B2GP-PLYP-D3(BJ)//ωB97X-D3(BJ) gives gaseous SiF(SH) (name: fluoro(sulfanyl)silicon) (remark: not checked against measurements) a vertical ionization energy of 9.59 eV, an adiabatic ionization energy of 9.29 eV, a vertical electron affinity of 0.26 eV, an adiabatic electron affinity of 0.57 eV and an anion vertical detachment energy of 1.10 eV.

PBE0-D3(BJ)//ωB97X-D3(BJ) gives gaseous Ti(SiMe3)Cl3 (name: trichloro(trimethylsilyl)titanium) (remark: not checked against measurements) a vertical ionization energy of 8.47 eV, an adiabatic ionization energy (the cation is rearranged) of 6.80 eV, a vertical electron affinity of 1.70 eV, an adiabatic electron affinity of 2.30 eV and an anion vertical detachment energy of 2.70 eV.

ωB97M-V//ωB97X-D3(BJ) gives gaseous AlCpCl2 (name: dichloro(cyclopentadienyl)aluminium) (remark: not checked against measurements) a vertical ionization energy of 9.45 eV, an adiabatic ionization energy of 8.91 eV, an adiabatic electron affinity (the anion is rearranged) of 0.58 eV and an anion vertical detachment energy (the anion is rearranged) of 2.43 eV.

PBE0-D3(BJ)//ωB97X-D3(BJ) predicts that gaseous Hf(NMe2)2(OEt) (name: bis(dimethylamido)(ethoxo)hafnium) (remark: not checked against measurements) has a vertical ionization energy of 5.68 eV, an adiabatic ionization energy of 5.42 eV, a vertical electron affinity of 0.07 eV, an adiabatic electron affinity of 0.12 eV and an anion vertical detachment energy of 0.29 eV.